Task: estimate the DFT (PBEsol) result for ordered Sn0.8Ge0.2Te (I4, no. 79) (applied [100]–[001] shear of +2.25%).
Answer: wavenumber of the lowest-lying optical phonon at the Brillouin zone centre (negative if imaginary) 33.08 cm-1

Task: estimate the DFT-LDA result for Sn2Te3 (P-3m1, no. 164).
Answer: wavenumber of the lowest-lying optical phonon at the Brillouin zone centre (negative if imaginary) 43.13 cm-1

Q: What does DFT-LDA give for 4H-Ag (P63/mmc) (+1% biaxial strain in the (0001) plane)?
A: The wavenumber of the lowest-lying optical phonon at the Brillouin zone centre (negative if imaginary) is 57.83 cm-1.

Q: What does optPBE-vdW give for Na2HgSiS4 (I-42m, no. 121)?
A: The wavenumber of the lowest-lying optical phonon at the Brillouin zone centre (negative if imaginary) is 41.98 cm-1.

Task: estimate the DFT (PBEsol) result for spinel Si3N4 (+3% biaxial strain in (111), no Poisson relaxation).
Answer: wavenumber of the lowest-lying optical phonon at the Brillouin zone centre (negative if imaginary) 288.3 cm-1

Task: estimate the PET-OMAD-S (machine-learned potential) result for Ga2AlSbTe3 (Cm, no. 8).
Answer: wavenumber of the lowest-lying optical phonon at the Brillouin zone centre (negative if imaginary) 31.17 cm-1

Task: estimate the SevenNet-l3i5 (machine-learned potential) result for CaAuAs (P63mc, no. 186).
Answer: wavenumber of the lowest-lying optical phonon at the Brillouin zone centre (negative if imaginary) 38.90 cm-1

Task: estimate the DFT (r2SCAN) result for ZrNbGe2Sb2 (P4mm) (-1% biaxial strain in the (001) plane).
Answer: wavenumber of the lowest-lying optical phonon at the Brillouin zone centre (negative if imaginary) 102.8 cm-1

Task: estimate the DFT (PBEsol) result for Ca2AuO2Cl (R-3m, no. 166).
Answer: wavenumber of the lowest-lying optical phonon at the Brillouin zone centre (negative if imaginary) 75.90 cm-1, direction-averaged optical dielectric constant 4.232, mean κ_lat (T = 300 K) 4.042 W m⁻¹ K⁻¹, 300 K lattice thermal conductivity (LTC) transverse to the c axis 4.574 W m⁻¹ K⁻¹, lattice thermal conductivity parallel to c (300 K) 2.978 W m⁻¹ K⁻¹ and average lattice thermal conductivity of the isotopically pure crystal at room temperature 4.082 W m⁻¹ K⁻¹

Q: What does DFT (r2SCAN) give for Ga5PAs3Sb (Imm2)?
A: The wavenumber of the lowest-lying optical phonon at the Brillouin zone centre (negative if imaginary) is 54.59 cm-1, the mean κ_lat (T = 300 K) is 22.91 W m⁻¹ K⁻¹ and the average lattice thermal conductivity of the isotopically pure crystal at room temperature is 23.36 W m⁻¹ K⁻¹.

Task: estimate the DFT (PBEsol) result for HfAg5 (P-62m, no. 189).
Answer: wavenumber of the lowest-lying optical phonon at the Brillouin zone centre (negative if imaginary) 69.48 cm-1, basal-plane ρe-ph at room temperature 20.19 micro-ohm cm, ρph(300 K) along c 19.66 micro-ohm cm, λ 0.394 and 300 K electron mean free path 7.001 nm

Q: What does PBEsol+U give for delafossite ScCuO2 (R-3m, no. 166) (+1.5% biaxial strain parallel to (11-20))?
A: The wavenumber of the lowest-lying optical phonon at the Brillouin zone centre (negative if imaginary) is 128.0 cm-1.

Q: What does HSE12+SOC give for Na3TeF (Pm-3m) (-0.8% biaxial strain in the (001) plane)?
A: The wavenumber of the lowest-lying optical phonon at the Brillouin zone centre (negative if imaginary) is 110.2 cm-1.

Task: estimate the DFT (PBEsol) result for TaCu5 (P-62m, no. 189).
Answer: wavenumber of the lowest-lying optical phonon at the Brillouin zone centre (negative if imaginary) 94.67 cm-1, basal-plane ρe-ph at room temperature 11.67 micro-ohm cm, ρph(300 K) along c 18.78 micro-ohm cm, λ 0.201 and 300 K electron mean free path 10.51 nm

Task: estimate the MACE-MPA-0 (machine-learned potential) result for ZrTa2TiSi2 (Cm).
Answer: wavenumber of the lowest-lying optical phonon at the Brillouin zone centre (negative if imaginary) 76.25 cm-1

Q: What does DFT-LDA give for Rh2ZnAl (Fm-3m, no. 225) (uniaxially strained by -1% along [001])?
A: The wavenumber of the lowest-lying optical phonon at the Brillouin zone centre (negative if imaginary) is 203.6 cm-1.